Calculated properties

We ran PBE+D3(BJ) on the (010) surface of MgGeP2 [Pna21] (8.2 Å film) (remark: doubtful: it includes the strain energy of another functional's geometry) and found that its γ_surf is 0.85 J m-2.

When NiPdPt2Co4O8 [C2/m, no. 12] is calculated with PBE (remark: doubtful), the total magnetic moment per atom is 0.04 μB per atom.